First-principles data

When VMnB3 in Cmcm is calculated with DFT (PBE), the average volume per atom is 8.0 Å3/atom.
We ran DFT (PBEsol) on YCuAl in P-62m and found that its average volume per atom is 18.6 Å3/atom.